Calculated properties

Sr3PtZn2 (Pnma) by r2SCAN meta-GGA => mean net atomic charge of Sr from Bader analysis 1.25 e, mean net atomic charge of Pt from Bader analysis -1.77 e, mean net atomic charge of Zn from Bader analysis -0.98 e
Y-Zn compound Y5Zn (C2/m, #12) by r2SCAN meta-GGA => volume per atom 30.0 Å^3/atom
Nb6W5Fe (Immm) by r2SCAN meta-GGA => EFG V_zz (Fe) 0.13 ×10²¹ V/m², asymmetry parameter of the electric field gradient at Fe 0.05
Lu5Sn3O (I4/mcm) by r2SCAN meta-GGA => D(E_F) with spin-orbit interaction 0.40 per eV per atom
rubidium titanium chloride RbTi2Cl6 (C2/m, #12) by HSE06 hybrid DFT => largest sphere-integrated Ti moment magnitude 1.18 μ_B
PdNF (P-1, #2) by r2SCAN+rVV10 => density of electronic states at ε_F 0.29 per eV per atom
V(PO4)Cl (C2/c, #15) by r2SCAN+U shifted to the HSE06 gap => long-wavelength index of refraction 2.06, ε_∞ 4.24, 589 nm refractive index 2.18, zero-frequency electronic birefringence Δn(0) 0.244, refractive-index anisotropy at 589 nm 0.294, direct absorption edge (α = 1 μm⁻¹) 2.74 eV
Hf2ZrNiPd3As4 (Pm, #6) by r2SCAN meta-GGA => shear modulus of elasticity 58.0 GPa, Young's modulus of elasticity 152 GPa, Poisson ratio (ν) 0.31, calculated density 9.65 g cm⁻³, bulk modulus (K) 136 GPa, universal elastic anisotropy (A_U) 0.19
FeTiTaO6 (P42nm) by HSE06 hybrid DFT => calculated band-gap energy 3.44 eV
K2SnAsH (P2_1/m, #11) by r2SCAN+rVV10 => volume per atom 28.1 Å^3/atom
Rb2HgTeS (P2_1/m, #11) by r2SCAN+rVV10 => electron occupation of the 5p subshell per tellurium atom 5.0, occupied Te 5p band centre relative to the VBM -1.56 eV, electron occupation of the 3p subshell per sulfur atom 5.2, occupied S 3p band centre relative to the VBM -1.17 eV
Ti-Ni-Ag compound Ti4NiAg (P4/mmm, #123) by r2SCAN meta-GGA => closest Ti–Ni contact distance 2.60 Å, Ti–Ti nearest-neighbor distance 2.79 Å, closest Ti–Ag contact distance 2.90 Å
strontium cerium thorium arsenide Sr2CeThAs4 (P2/m, #10) by r2SCAN+rVV10 => conduction-band density-of-states effective mass 14 m_e, conduction-band effective DOS at 300 K 1.3e+21 cm⁻³, E_CB2 − E_CB1 0.05 eV, m_h 0.86 m_e, m*_DOS,h 1.3 m_e, N_V (300 K) 3.7e+19 cm⁻³
C11H10CrO3 (P2_1/m, #11) by r2SCAN+rVV10 => pressure derivative of the band gap -81.1 meV/GPa, calculated V(dE_g/dV) 0.87 eV, calculated slope of the minimum direct gap vs. ln(V/V_0) 0.87 eV, bulk modulus (K) 10.7 GPa
Ca-Ag compound Ca6Ag5 (Immm, #71) by r2SCAN meta-GGA => E_f -0.24 eV/atom
ordered BaMg0.5Zn1.5Ge2 (P-4m2, #115) by r2SCAN meta-GGA (remark: metallic, and in good metals electrons carry most of the heat) => K/G 1.45, longitudinal wave velocity 4.35 km s⁻¹, shear wave velocity 2.60 km s⁻¹, average sound velocity 2.88 km s⁻¹, Debye temperature θ_D 305 K, minimum phonon thermal conductivity 0.67 W/mK